{"formula": "(100) surface of HfF4", "case": "ligand transfer F* + Ga(CH3)3 → CH3* + GaF(CH3)2, which hands CH3 to a top Hf atom (originally bonded to 6 F), 1.52 nm² slab cell", "xc": "HSE06-D3(BJ)//r2SCAN+rVV10", "remark": "r2SCAN+rVV10 missed its lab check on barriers; a lower path may exist", "activation barrier (from the adsorbed state) [eV]": 0.12, "transition-state energy (relative to the separated reactants) [eV]": -0.82, "reverse barrier (from the adsorbed products) [eV]": 0.19}
{"formula": "Ni(C2H5)Cl···Al(C2H5)2Cl product complex formed by gas-phase ligand exchange between NiCl2 and Al(C2H5)3", "case": "spin multiplicity 3", "xc": "r2SCAN-D4//ωB97X-D3(BJ)", "remark": "not checked against measurements", "enthalpy at 298 K relative to the separated reactants [kJ/mol]": -174.9}
{"formula": "Ru segregant at the Σ3 (111)[1-10] STGB in bcc W", "case": "Γ = 1/0.70 atoms/nm²", "xc": "r²SCAN", "remark": "not checked against measurements", "free-surface segregation energy from a substitutional site in bulk W (negative if bound) (solute at its most stable site on either fracture surface) [eV]": -1.64}
{"formula": "monoclinic gallium oxide", "case": "Si replacing O, 1×10²⁰ cm⁻³ neutral defects, Si relaxed away from the ideal threefold O position shared by two Ga-centered tetrahedra, mean over all directions", "xc": "PBEsol (partly with r2SCAN force constants) + T-matrix and Boltzmann transport", "remark": "the same calculation in r2SCAN missed its lab check", "lattice thermal conductivity at 300 K (with only the defect's mass change) [W/(m K)]": 16.8, "lattice thermal conductivity at 300 K (with only the defect's force-constant change) [W/(m K)]": 13.2}
{"formula": "cubic ZnS (F-43m) doped with Ga on 1.56% of the Zn sites (4.0×10²⁰ cm⁻³)", "case": "neutral dopants arranged periodically, fixed undoped r2SCAN cell, without spin-orbit interaction", "xc": "LAK on r2SCAN geometries", "remark": "not checked against measurements", "calculated mean energy of the majority-spin impurity band in the gap (above the valence band edge) [eV]": 2.70, "calculated bottom of the majority-spin impurity band in the gap (above the valence band edge) [eV]": 2.55, "calculated top of the majority-spin impurity band in the gap (above the valence band edge) [eV]": 2.74, "filling of the majority-spin impurity band in the gap [%]": 100, "share on Ga of the majority-spin impurity band in the gap [%]": 40, "share on Ga's neighbors of the majority-spin impurity band in the gap [%]": 46}
{"formula": "Sc–N bond cleavage in ScCl2(H2O)-NHSc(OH)2(H2O) (a cluster model of ScN) by F⁻ in aqueous solution", "case": "3 additional explicit water molecules, 1 M etchant, pathway in which the metal first binds the incoming group", "xc": "PBE0-D3(BJ)/SMD//B3LYP-D4", "remark": "this method missed its lab check; the metal has fewer neighbors than in many solids, so may react far more easily than its film; the metal may hold too few waters; ωB97M-V's barriers on metals are below measured ones; forms with a further bridge, which can be much lower, were left out", "Gibbs energy barrier at 25 °C (largest rise from the reactants or any minimum reached first) [kJ/mol]": 54.9, "log10 of the Eyring rate per bond in s⁻¹ (25 °C, 1 mol/L of etchant)": 3.2}
{"formula": "a-Ga-Zn-O (cation ratio Ga:Zn = 2:1)", "case": "O atom (bonded to 2 Ga and 2 Zn; 2.49 Å from the defect) at interstitial H (charge -1; as H on metal; nearest metals Ga at 1.7 Å, Zn at 1.8 Å, Ga at 2.2 Å, Zn at 3.0 Å and Ga at 3.1 Å)", "xc": "LAK on r2SCAN geometries", "remark": "such values missed their lab check; a learned potential made the glass; usually not the lowest form at this charge", "quadrupole coupling C_Q of ¹⁷O [MHz]": 1.52}
{"formula": "the aqueous cleavage of the Si-H bond of SiH3-H by F⁻ with NH4⁺", "case": "3 further explicit waters, etchant at 1 mol/L, its parts already together, associative path", "xc": "ωB97M-V/C-PCM//B3LYP-D4", "remark": "this method missed its lab check; the change with temperature is unreliable", "log10 of the Eyring rate per bond in s⁻¹ (80 °C, 1 mol/L of preassociated etchant)": -0.7}
{"formula": "arsenic vacancy with an added fluorine atom near the interface of Al2O3 deposited on cation-terminated In0.5Ga0.5As(001)", "case": "7.9 Å below interface 1 on the In0.5Ga0.5As side, top Al2O3/cation-terminated In0.5Ga0.5As(001) interface", "xc": "r²SCAN", "remark": "one site in one model; not checked against measurements", "binding energy (positive if bound) relative to interstitial F 6.6 Å into the In0.5Ga0.5As (Fermi level at the VBM of In0.5Ga0.5As) [eV]": 1.75, "binding energy (positive if bound) relative to interstitial F 6.6 Å into the In0.5Ga0.5As (Fermi level at mid-gap of In0.5Ga0.5As) [eV]": 1.66, "binding energy (positive if bound) relative to interstitial F 6.6 Å into the In0.5Ga0.5As (Fermi level at the CBM of In0.5Ga0.5As) [eV]": 1.66}
{"formula": "hydroxylated monoclinic ZrO2(-111) surface (4.5 bridging OH/nm²)", "case": "C atom (bonded to 3 H and C) of intact adsorbed BuNH2, surface coverage 0.75 nm⁻²", "xc": "HSE06 ΔSCF on r2SCAN+rVV10 geometries", "remark": "not checked against measurements; a bond of the surface opens", "core-level C 1s binding-energy shift (relative to C bonded to 3 H and C in gaseous BuNH2) [eV]": -1.07}
{"formula": "amorphous multicomponent oxide with In, Ga and Zn cations in a mole ratio of 1:1:4", "case": "12 In atoms, melt-quench model no. 6, without defects", "xc": "r2SCAN with semicore states", "remark": "such values missed their lab check, which had only other elements; a learned potential made the glass", "mean size of the quadrupole coupling C_Q of ¹¹⁵In (over all) [MHz]": 256, "mean size of the quadrupole coupling C_Q of ¹¹⁵In (over the 7 bonded to 5 O) [MHz]": 242, "mean size of the quadrupole coupling C_Q of ¹¹⁵In (over the 4 bonded to 6 O) [MHz]": 264}
{"formula": "trinickel aluminide", "sg": "Pm-3m", "case": "bound P–vacancy pair, with the vacancy on the Ni site,", "xc": "RPBE on rescaled r2SCAN geometries", "remark": "not checked against measurements; run without spin, though r2SCAN would give the crystal moments", "log10 of the vacancies per host atom needed to trap half of the P (100 °C)": -37.2, "log10 of the vacancies per host atom needed to trap half of the P (400 °C)": -21.2, "log10 of the vacancies per host atom needed to trap half of the P (800 °C)": -13.9}
{"formula": "hexagonal La2O3", "sg": "P-3m1", "case": "Zn on La's site, charge -2, spin 1/2, about Cs symmetry, nucleus: La with 7 O at 2.38 to 2.74 Å, 5.51 Å from the atom with the most spin, mean of 2 alike", "xc": "PBEsol on HSE06 geometries", "remark": "this charge is never the stable one", "net spin on the atom (in its Voronoi cell) [electrons]": 0.005}
{"formula": "iron monoaluminide", "sg": "Pm-3m", "case": "under uniaxial tension along [111], all other stress components relaxed", "xc": "r²SCAN", "remark": "a lower, probably false magnetic state was set aside; run without spin, though a magnetic state lies lower at the highest stress", "distance between the Fe-Al neighbours that the load stretches most (at 12.5% tensile strain) [Å]": 2.767, "distance between the Fe-Al neighbours that the load stretches most (at 15% tensile strain) [Å]": 2.828}
{"formula": "wurtzite ZnO", "sg": "P63mc", "case": "Pt on Zn's site, neutral, 2 unpaired electrons, Pt relaxed off the site, averaged over directions", "xc": "PBEsol (partly with r2SCAN force constants) + T-matrix and Boltzmann transport", "remark": "the same calculation in r2SCAN missed its lab check; leaves out scattering by the defect's spin or reorientation; sensitive to a small gap between the defect's levels", "lattice thermal conductivity at 300 K (1e17 defects/cm³) [W/(m K)]": 46.3, "lattice thermal conductivity at 300 K (1e18 defects/cm³) [W/(m K)]": 45.4, "lattice thermal conductivity at 300 K (1e19 defects/cm³) [W/(m K)]": 39.2, "lattice thermal conductivity at 300 K (1e20 defects/cm³) [W/(m K)]": 21.4, "lattice thermal conductivity at 300 K (1e21 defects/cm³) [W/(m K)]": 6.50}
{"formula": "H-terminated Ge(100)-(2×1) (one H per dimer atom)", "case": "band of the antisymmetric Hf-N stretch of N bonded to two C and Hf (mixed with the N-C stretch of CH2 bonded to C and N; one mode per cell) at the reacting site after the step Ge-H* + Hf(NEtMe)4 → Ge-Hf(NEtMe)3* + HNEtMe, 1.3 nm² per periodic cell", "xc": "rev-vdW-DF2", "remark": "not checked against measurements; the product may have lower forms", "infrared intensity (per cell, field normal to the surface) [km/mol]": 0.1}
{"formula": "reaction SiI3OCH(CH2N(CH3)2)(CH3)* → dmap* + SiI3* on Ni/Si-terminated NiSi(010) (axes b < a < c)", "case": "dmap: 1-dimethylamino-2-propoxide", "xc": "harmonic transition-state theory on r2SCAN+rVV10//rev-vdW-DF2", "remark": "the same calculation in rev-vdW-DF2 missed its lab check on barriers; the surface itself rearranges; the path may rise further; it probably has a faster way to split; only an estimate, as no saddle converged", "log10 of the forward rate constant in s⁻¹ (200 °C)": 9.7, "log10 of the forward rate constant in s⁻¹ (300 °C)": 10.3, "log10 of the forward rate constant in s⁻¹ (400 °C)": 10.7}
{"formula": "amorphous multicomponent oxide with In, Ga and Zn cations in a mole ratio of 3:2:1", "case": "In atom (bonded to 6 O at 2.08 to 2.53 Å), melt-quench model no. 7, without defects", "xc": "LAK on r2SCAN geometries", "remark": "such values missed their lab check, which had only other elements; a learned potential made the glass", "quadrupole coupling C_Q of ¹¹⁵In [MHz]": 227}
{"formula": "the aqueous cleavage of the Si-O bond of Si(CH3)(OH)2-OSiH3 (a cluster model of a low-k organosilicate) by OH⁻", "case": "no further explicit waters, etchant at 1 mol/L, associative path", "xc": "LC-ωPBE-D3(BJ)/SMD//B3LYP-D4", "remark": "this method missed its lab check; the change with temperature is unreliable; with so few waters the barrier may be far off", "log10 of the Eyring rate per bond in s⁻¹ (80 °C, 1 mol/L of etchant)": 3.6}
{"formula": "GaAl3P4", "sg": "P-43m", "case": "Nb replacing Ga, atomically ordered alloy", "xc": "HSE06", "zero phonon line (electron capture at charge +1) [eV]": 1.40, "relaxation energy (electron capture at charge +1) [eV]": 0.16, "mean phonon energy (electron capture at charge +1) [meV]": 46, "lower bound on the Huang Rhys factor (electron capture at charge +1)": 3.4, "classical barrier to nonradiative capture (electron capture at charge +1) [eV]": 2.44, "emission peak if radiative (electron capture at charge +1) [eV]": 1.24}
{"formula": "gaseous SiMe3(O2CH)", "case": "name: (formato)trimethylsilane", "xc": "binary-encounter-Bethe (BEB) theory on Hartree-Fock orbitals with an ωB97M-V threshold", "remark": "this method missed its lab check", "peak total electron-impact ionization cross section [Å²]": 15.7}
{"formula": "reactant complex of the gas-phase abstraction Al(CH3CH(CH3)O)(CH3)2 + CF3 → Al(CH3CH(CH3)O)(CH2)(CH3) + CHF3", "case": "multiplicity: doublet", "xc": "PW6B95-D3(BJ)//ωB97X-D3(BJ)", "remark": "not checked against measurements", "enthalpy at 298 K relative to the separated reactants [kJ/mol]": -16.4}
{"formula": "sixth transition state in the aqueous cleavage of the Si-O bond of Si(NH2)2(OH)-OSiH3 (a cluster model of silicon oxynitride) by H3PO4 with H3O⁺", "case": "3 further explicit waters, etchant at 1 mol/L, its parts already together, associative path; at this point: H transfer", "xc": "B3LYP-D4/C-PCM", "Si-O distance (bond to the leaving group) [Å]": 1.730, "magnitude of the imaginary frequency [cm-1]": 469}
{"formula": "breaking of the Si-N bond by H2PO4⁻(aq) in SiN_x modeled as the cluster Si(NHSiH3)2(NH2)-NH2", "case": "1 M etchant, 3 more waters treated explicitly, associative channel, distinct from the lowest-lying path found", "xc": "ωB97M-V/C-PCM//B3LYP-D4", "remark": "this method missed its lab check; ωB97M-V's Si-N barriers are far below those from measured etch rates", "Gibbs energy barrier at 25 °C (largest rise from the reactants or any minimum reached first) [kJ/mol]": 49.7}
{"formula": "(101) facet of SiO2 (α-cristobalite) terminated by NH2 at an areal density of 4.9 nm⁻²", "case": "band of the wag of NH2 bonded to Hf and Si (the higher in wavenumber of 2 such; one mode per cell) at the reacting site after the step N-H* + HfCl4 → N-HfCl3* + HCl, 1.6 nm² per periodic cell", "xc": "GGA-PBEsol", "remark": "not checked against measurements; one of several forms of this termination; the product may have lower forms; rough, from few k-points", "infrared intensity (per cell, summed over both in-plane directions) [km/mol]": 240}
{"formula": "amorphous In-Ga oxide (In:Ga = 1:2)", "case": "12 O atoms (those within 4 Å of the defect) at an O vacancy (charge +2; the missing O was bonded to 2 Ga; nearest metals Ga at 1.9 Å, Ga at 2.7 Å, Ga at 2.8 Å, In at 2.8 Å and Ga at 3.1 Å)", "xc": "r²SCAN", "remark": "not checked against measurements; a learned potential made the glass; without the cell's charged background, about 0.2 eV higher per unit of positive charge", "mean initial-state O 1s binding-energy shift (relative to the same atoms without the defect) [eV]": -0.01}
{"formula": "homogeneous gas reaction of IrH(CO)3 with N2O yielding IrH(O)(CO)3 and N2 by transfer of an oxygen atom", "xc": "PW6B95-D3(BJ) on a saddle from the learned potential OrbMol-v2", "remark": "not checked against measurements; DFT didn't confirm this saddle", "transition-state electronic energy relative to the separated reactants (singlet path) [kJ/mol]": 199.0}
{"formula": "Ge vacancy near the HfO2/Ge(001) interface", "case": "HfO2/Ge(001) interface 1 at the upper face of the Ge, 1.8 Å deep in Ge, site with Ge coordination number 4", "xc": "HSE06", "remark": "one site in one model; one charge is only metastable; the defect moves or rebonds away from this site; includes a wider rearrangement of the stack; not converged with the cell's size; this method missed its lab check; includes rebonding", "vertical level above valence band of Ge (charge +1 to +2) [eV]": 0.01, "relaxation energy after the vertical transition (charge +1 to +2) [eV]": 1.08, "mass-weighted displacement ΔQ between the charge states (+2/+1) [amu^½ Å]": 24.4}
{"formula": "InAl3As4", "sg": "P-43m", "case": "Rh replacing Al, ordered alloy, at the chemical-potential limit that minimizes the defect formation energy, μ_Rh = -1.3 eV and μ_Al = -1.03 eV referenced to the elements", "xc": "r2SCAN with HSE06 band edges + a polaron self-interaction correction", "remark": "not checked against measurements", "formation energy with Fermi level at valence band top (charge +1) [eV]": 2.05}
{"formula": "bare cubic TaN(100), distorted", "case": "surface Ta atom (bonded to 5 N, and to Zn and C of the adsorbate; 0.6 Å below the adsorbate-free surface's top heavy atom; one of 2 alike) beside intact adsorbed ZnEt2, coverage 0.65 per nm²", "xc": "r2SCAN ΔSCF on r2SCAN+rVV10 geometries", "remark": "its lab check passed, but had no case like this; the thin slab distorts; the surface is metastable, as it has a lower form; the slab is probably too thin, so it may be 0.4 eV off; its calibration, in a metal, may not carry over", "core-level Ta 4f7/2 binding energy (from the Fermi level, calibrated to one measured line) [eV]": 23.86}
{"formula": "pristine Pt(111)", "case": "ordered monolayer of the sulfonic acid C4H10O3S (R-SO3H → RSO3* + ½ H2, R = butyl), Γ = 5 molecules nm⁻², 1/cell", "xc": "rev-vdW-DF2", "remark": "this kind of calculation missed its lab check; such tilts were far too large; includes a rearrangement of the surface", "tilt of the tails from the surface normal [degrees]": 38}
{"formula": "copper", "sg": "Fm-3m", "case": "ordered alloy with Mo substituting for 1 of 16 Cu atoms, Cu15Mo (neutral, Im-3m), loaded in tension along [110] with the transverse and shear stresses relaxed", "xc": "r²SCAN", "remark": "run without spin, though a magnetic state lies lower at the highest stress", "distance between the Cu-Cu neighbours that the load stretches most (at 7.5% tensile strain) [Å]": 2.763, "distance between the Cu-Cu neighbours that the load stretches most (at 8.1% tensile strain) [Å]": 2.783, "distance between the Cu-Cu neighbours that the load stretches most (at 8.8% tensile strain) [Å]": 2.802, "distance between the Cu-Cu neighbours that the load stretches most (at 10% tensile strain) [Å]": 2.840}